Calculations on charge-compensated Y/Gd co-doped polar orthorhombic HfO₂ (Pca2_1) with Y on 3.12% and Gd on 3.12% of cation sites and vacancies on 1.56% of O sites (0 GPa, one Hf₃₀YGdO₆₃ quasirandom supercell, lowest of the unconstrained ferroelectric switching paths found, 32 formula units) with GGA-PBEsol (remark: not checked against measurements) yield a switching barrier of 50.8 meV per formula unit.
Calculations on AlN (wurtzite), Be content 12.5% and Si content 12.5% of cation sites (no applied stress, one quasirandom Al₃₆Be₆Si₆N₄₈ supercell, single-domain homogeneous reversal by way of the h-BN-type structure) with DFT-LDA (remark: not checked against measurements) yield a switching barrier of 232.5 meV per formula unit, an energy of the reversed state relative to the start, with the dopants left in place of 0.8 meV per formula unit and a spontaneous polarization (half the charge switched along c) of 141.2 μC/cm².
With r²SCAN+rVV10, we obtain for wurtzite GaN containing 50 at.% scandium relative to total cations ((0001) thin film, in-plane biaxial strain +3%, one Ga₂₄Sc₂₄N₄₈ quasirandom supercell, homogeneous ferroelectric switching along the path through the planar h-BN-like configuration) (remark: not checked against measurements) a switching barrier of 60.4 meV per formula unit and an energy of the reversed state relative to the start, with the dopants left in place of 2.1 meV per formula unit.
Calculations on w-AlN with 8.33% Y on the cation sublattice, ordered as complete columns parallel to c (unstressed, Al₄₄Y₄N₄₈ simulation cell, polarization switching of 48 f.u. along the lowest unconstrained path identified) with GGA-PBEsol (remark: not checked against measurements) yield a switching barrier of 82.1 meV per formula unit.
With r2SCAN meta-GGA, we obtain for indium-doped HfO₂ in the polar Pca2_1 phase, In on 12.5% of cation sites with compensating V_O on 3.12% of O sites (stress-free, single Hf₂₈In₄O₆₂ special quasirandom structure, collective polarization reversal through the nonpolar tetragonal intermediate) (remark: not checked against measurements; the tetragonal structure is no minimum here, so the path may pass by others) a switching barrier of 66.3 meV per formula unit, an energy of the reversed state relative to the start, with the dopants left in place of 32.2 meV per formula unit and a spontaneous polarization (half the charge switched along c) of 41.1 μC/cm².
Calculations on polar orthorhombic (Pca21) HfO2 with In on 6.25% of the cation sites and compensating vacancies on 1.56% of the O sites (stress-free, one quasi-random Hf30In2O63 cell, lowest unconstrained path found for polarization reversal in 32 formula units) with DFT-LDA (remark: not checked against measurements) yield a switching barrier of 53.1 meV per formula unit.
With DFT-LDA, we obtain for hafnium-doped wurtzite AlN (18.8% of the cation sites) with 6.25% compensating cation vacancies (no applied stress, one quasirandom Al₃₆Hf₉N₄₈ supercell, single-domain homogeneous reversal by way of the h-BN-type structure) (remark: not checked against measurements) a switching barrier of 68.0 meV per formula unit, an energy of the reversed state relative to the start, with the dopants left in place of 11.4 meV per formula unit and a spontaneous polarization (half the charge switched along c) of 109.7 μC/cm².
With r2SCAN meta-GGA, we obtain for the polar Pca2₁ phase of Hf₀.₅Zr₀.₅O₂ with 6.25 cat.% Ti (σ = 0, one Hf₁₅Zr₁₅Ti₂O₆₄ SQS supercell, coherent polarization reversal with polar/spacer layer exchange) (remark: not checked against measurements; another path to the same state is lower) a switching barrier of 47.3 meV per formula unit.
Calculations on the polar Pca2₁ phase of ZrO₂ with 25 cat.% Sn (zero stress, one Zr₂₄Sn₈O₆₄ SQS supercell, coherent switching, oxygen moving across the cation planes, Pbcm pathway) with r²SCAN+rVV10 (remark: not checked against measurements) yield a switching barrier of 139.2 meV per formula unit, an energy of the reversed state relative to the start, with the dopants left in place of 1.5 meV per formula unit and a spontaneous polarization (half the charge switched along c) of 80.4 μC/cm².
Calculations on wurtzite ZnO containing 50 at.% magnesium relative to total cations ((0001) thin film, in-plane biaxial strain -3%, one Zn₂₄Mg₂₄O₄₈ quasirandom supercell, homogeneous ferroelectric switching along the path through the planar h-BN-like configuration) with HSE06 on r²SCAN+rVV10 geometries (remark: not checked against measurements) yield a switching barrier of 390.7 meV per formula unit.
With r²SCAN+rVV10, we obtain for wurtzite AlN containing 33.3 at.% scandium relative to total cations ((0001) epitaxial film, +2% biaxial strain, alloy modeled by one Al₃₂Sc₁₆N₄₈ SQS, polarization reversal of 48 formula units along the lowest path found without constraints) (remark: not checked against measurements) a switching barrier of 53.6 meV per formula unit.
With DFT-LDA, we obtain for w-AlN with 8.33% B on the cation sublattice, ordered as complete columns parallel to c (stress: 0, cell: Al₄₄B₄N₄₈, polarization switching: homogeneous, path: via layered hexagonal) (remark: not checked against measurements) a switching barrier of 286.2 meV per formula unit and an energy of the reversed state relative to the start, with the dopants left in place of 0.0 meV per formula unit.